intermetallic Cr2Pd2Pt (I4/mmm) by r2SCAN => E_form -0.29 eV atom⁻¹
strontium manganese sulfide SrMn3S4 (P2/c) by r2SCAN => E_form -1.36 eV atom⁻¹
orthorhombic perovskite strontium zirconate (Pnma) by r2SCAN => E_form -3.59 eV atom⁻¹ [lab value: formation enthalpy = -1778.2 kJ/mol (298 K)]
intermetallic HfFeCu2 (R3m) by r2SCAN => E_form -0.16 eV atom⁻¹
intermetallic Zr2IrSn (P21/c) by r2SCAN => E_form -0.73 eV atom⁻¹
K2Ca2NClF2 (R-3m) by r2SCAN => E_form -2.35 eV atom⁻¹
HfTi2Co4Sn2Sb (Imm2) by PBEsol => E_form -0.48 eV atom⁻¹
carbon monoxide (Pnma) by r2SCAN+rVV10 => E_form -0.35 eV atom⁻¹
yttrium cobalt manganese fluoride YCoMnF7 (Pna21) by r2SCAN+U => E_form -3.37 eV atom⁻¹
barium lanthanum antimonide Ba3La2Sb4 (C2221) by r2SCAN => E_form -1.39 eV atom⁻¹
nickel scandium rhodium oxide NiScRhO5 (Cc) by r2SCAN+U => E_form -1.84 eV atom⁻¹
pyrite-type SiN2 by r2SCAN => E_form -0.63 eV atom⁻¹